Relaxed structures from a DFT study of an extra O atom in amorphous Ti42C17N41

They can include metastable forms, forms that only their symmetry keeps from distorting, and reference structures, such as a clean host or a free molecule. Many lattices were held, and may come from another functional. Learned potentials proposed many of the starting structures, and made any amorphous part.

A cell of the glass with one added O atom (20 C, 50 N, 1 O and 50 Ti atoms), relaxed in r2SCAN:
121
Lattice="11.472 -0.1174 -0.0267 -0.1136 10.5788 -0.0063 -0.0261 -0.0062 10.5821" pbc="T T T"
Ti 2.197 4.314 0.006
Ti 10.577 0.894 0.148
Ti 2.346 7.383 0.199
N 6.365 9.128 0.413
N 6.471 6.048 0.515
Ti 11.149 6.002 0.797
N 8.662 0.16 0.901
N 0.886 0.845 0.866
N 3.829 3.475 0.888
N 6.402 2.036 0.97
N 9.097 5.011 0.973
N 9.987 7.582 1.115
Ti 5.29 7.573 1.33
C 4.226 0.152 1.424
N 10.188 2.414 1.436
Ti 6.619 0.124 1.54
Ti 5.172 4.906 1.639
N 3.623 6.272 1.56
N 1.353 4.021 1.839
N 1.176 6.97 1.844
Ti 8.671 8.843 1.773
C 3.934 9.324 1.877
Ti 1.998 10.291 1.908
C 5.617 2.208 2.032
Ti 7.789 5.967 2.2
Ti 0.716 2.26 2.334
C 4.693 1.16 2.422
Ti 9.413 0.954 2.731
Ti 9.845 3.968 2.743
Ti 3.167 3.445 2.775
N 5.748 3.354 2.767
C 3.393 5.603 2.767
Ti 11.176 7.845 2.822
N 5.866 6.2 3.032
Ti 2.739 7.595 2.976
N 9.981 9.569 2.954
N 10.735 5.843 3.072
C 4.606 8.822 3.069
C 2.37 1.505 3.214
N 8.186 7.529 3.294
Ti 1.14 5.237 3.431
N 1.281 9.194 3.352
C 7.371 10.32 3.39
C 3.75 1.487 3.58
O 11.168 1.15 3.695
N 8.315 4.855 3.762
N 8.881 2.415 3.97
N -0.024 3.678 4.108
Ti 6.222 7.83 4.11
Ti 6.963 3.526 4.276
Ti 5.284 0.056 4.373
C 3.994 8.741 4.381
Ti 9.39 6.288 4.522
Ti 11.244 10.045 4.481
Ti 4.545 5.659 4.615
Ti 8.781 8.954 4.596
N 1.91 6.677 4.689
C 6.956 9.758 4.682
N 6.208 1.779 4.95
C 2.9 4.091 4.904
N 10.906 8.013 4.911
Ti 1.144 2.281 5.121
Ti 7.96 1.114 5.169
Ti 1.754 8.489 5.298
Ti 4.46 2.456 5.497
Ti 9.986 3.405 5.522
N 5.68 4.296 5.497
N 1.2 0.034 5.843
N 5.644 7.095 5.827
N 9.634 10.406 5.79
N 10.338 5.356 6.036
N 8.582 7.511 6.101
N 4.544 0.249 6.232
C 2.583 3.672 6.247
Ti 4.554 8.684 6.413
N 8.163 3.085 6.462
Ti 2.336 5.79 6.522
N 11.202 2.33 6.556
C 2.623 2.324 6.669
Ti 10.457 7.499 6.731
C 9.097 0.377 6.802
Ti 2.712 0.367 7.049
C 11.145 5.325 7.05
Ti 6.628 4.063 7.167
N 1.531 7.655 7.234
C 2.715 8.434 7.187
Ti 11.149 0.344 7.285
Ti 7.043 7.416 7.298
N 5.399 2.737 7.844
Ti 5.509 0.539 7.875
N 3.733 5.559 7.948
N 6.023 9.094 7.873
Ti 8.644 1.885 8.048
N 10.706 9.002 8.023
N 6.518 5.725 8.239
Ti 3.518 3.481 8.269
Ti 0.315 3.21 8.397
N 1.267 0.361 8.48
Ti 0.678 5.982 8.692
Ti 1.091 8.92 8.72
C 2.636 5.565 8.816
N 3.999 0.501 8.98
N 7.149 0.918 8.99
N 8.282 7.551 9.047
N 10.362 1.914 9.105
N 7.988 3.649 9.282
N 1.992 2.786 9.408
Ti 7.286 9.48 9.36
Ti 4.912 5.873 9.501
Ti 6.399 2.595 9.676
Ti 7.82 5.726 9.772
Ti 9.917 8.258 9.808
Ti 2.279 0.888 9.927
N -0.056 4.572 9.93
N 0.367 7.451 9.905
N 4.271 7.566 10.1
C 4.426 3.906 10.347
Ti 4.246 9.526 10.254
Ti 9.733 3.553 10.415
N 2.212 9.348 10.427
C 9.067 9.935 10.477

A cell of the glass with one added O atom (20 C, 50 N, 1 O and 50 Ti atoms), relaxed in r2SCAN:
121
Lattice="11.472 -0.1174 -0.0267 -0.1136 10.5788 -0.0063 -0.0261 -0.0062 10.5821" pbc="T T T"
Ti 2.172 4.343 0.002
Ti 10.584 0.905 0.172
Ti 2.353 7.382 0.165
N 6.486 6.075 0.511
N 6.385 9.125 0.493
N 8.613 0.204 0.837
N 0.903 0.884 0.844
Ti 11.111 6.046 0.794
N 3.822 3.496 0.857
N 6.302 2.12 1.03
N 9.108 5.032 0.999
N 9.981 7.619 1.157
Ti 5.259 7.582 1.385
C 4.252 0.131 1.531
Ti 6.656 0.197 1.535
N 10.177 2.41 1.474
N 3.599 6.244 1.528
Ti 5.191 4.911 1.621
N 1.153 6.932 1.829
Ti 8.676 8.898 1.781
N 1.396 3.949 1.872
Ti 1.992 10.292 1.887
C 3.942 9.327 2.015
C 5.535 2.237 2.125
Ti 7.811 6.022 2.193
Ti 0.651 2.26 2.407
C 4.611 1.189 2.497
Ti 9.286 0.99 2.674
C 3.372 5.572 2.737
Ti 3.212 3.364 2.757
Ti 9.815 3.951 2.785
N 5.646 3.381 2.884
Ti 11.175 7.869 2.851
N 10.016 9.693 2.924
N 5.888 6.219 3.007
Ti 2.682 7.585 2.971
N 10.769 5.824 3.154
C 4.559 8.745 3.203
C 2.271 1.472 3.292
N 8.22 7.563 3.312
N 1.277 9.199 3.318
Ti 1.162 5.168 3.388
C 7.336 10.309 3.388
C 3.664 1.436 3.681
N 8.287 4.896 3.748
N 8.872 2.425 3.981
N -0.04 3.483 4.079
Ti 6.3 7.844 4.157
Ti 6.997 3.533 4.322
Ti -0.104 10.296 4.336
Ti 5.261 0.027 4.431
Ti 4.624 5.606 4.538
C 3.858 8.54 4.528
Ti 9.407 6.285 4.554
Ti 8.853 8.998 4.603
N 1.861 6.81 4.664
C 6.976 9.759 4.7
N 6.184 1.76 4.924
C 2.913 4.147 4.889
N 10.91 8.168 4.941
C 3.248 7.186 5.055
Ti 7.945 1.11 5.16
Ti 1.242 2.353 5.231
Ti 4.513 2.532 5.503
Ti 10.017 3.383 5.587
N 5.734 4.3 5.573
Ti 1.55 8.512 5.595
N 9.831 -0.013 5.681
N 1.254 0.128 5.805
N 5.759 7.13 5.842
N 10.31 5.337 6.072
N 8.587 7.523 6.07
C 2.599 3.715 6.249
N 4.617 0.179 6.28
N 8.169 3.046 6.463
Ti 2.315 5.801 6.493
Ti 4.52 8.648 6.515
N 11.295 2.336 6.6
C 9.18 0.436 6.732
C 2.772 2.379 6.703
Ti 10.46 7.553 6.812
Ti 2.749 0.414 7.02
N 0.954 7.314 7.128
Ti 11.215 0.378 7.235
Ti 6.678 4.051 7.235
C 10.832 5.074 7.221
Ti 7.076 7.429 7.279
O 2.785 8.982 7.346
Ti 5.537 0.517 7.938
N 5.418 2.753 7.883
N 3.71 5.7 7.95
N 6.025 9.072 7.909
N 10.716 9.076 8.033
Ti 8.645 1.89 8.085
Ti 3.533 3.582 8.277
N 6.546 5.747 8.256
N 1.31 0.362 8.444
Ti 0.266 3.247 8.418
Ti 1.134 8.851 8.592
Ti 0.611 6.002 8.698
C 2.602 5.666 8.803
N 7.176 0.912 9.01
N 4.046 0.522 9.069
N 10.356 1.928 9.137
N 8.327 7.57 9.063
N 7.973 3.631 9.297
N 2.012 2.838 9.373
Ti 7.283 9.446 9.416
Ti 4.936 5.927 9.505
Ti 6.375 2.584 9.717
Ti 7.837 5.747 9.773
Ti 9.949 8.296 9.828
Ti 2.259 0.917 9.902
N 0.353 7.493 9.896
N -0.042 4.582 10.011
N 4.277 7.608 10.116
C 4.414 3.965 10.337
Ti 4.233 9.571 10.347
Ti 9.734 3.568 10.441
N 2.213 9.356 10.422
C 9.067 9.96 10.47
